With LDA, we obtain for SrV₂O₆ in #12 a computed smallest direct gap of 2.841 eV. Calculations on AsF₃ in #63 with r2SCANh yield a computed smallest direct gap of 5.546 eV. Experimentally, SnO2 (P42/mnm) has a band gap of 3.5 eV (n-type electrode). Calculations on cassiterite (SnO₂) (-3% isotropic strain within the (110) plane) with RS-DDH yield a computed smallest direct gap of 4.029 eV. Calculations on Li₂SrTiO₄ in #121 with sX-LDA yield a computed smallest direct gap of 6.766 eV and a hole mass (harmonic mean over directions) of 2.487 m_e.